Simulation summary

ZnPd$_2$Fe (P4/mmm, #123) by PBEsol -> electronic density of states near the Fermi level (within about 0.2 eV) 0.501 states/eV per atom, average electron speed at the Fermi level 4.961 10⁵ m/s, spin polarization ratio near the Fermi energy -50.10 %, G$_{Hill}$ 76.64 GPa, E$_{VRH}$ 201.4 GPa, C$_{11}$ 292.4 GPa
Rh$_6$SrSiAs$_3$ (P$\bar{6}$m2, #187), point defect $\mathrm{Si_{As}}^{0}$, 33-atom cell, chemical potentials of the pure elements by r2SCAN -> formation energy E$_f$ -0.45 eV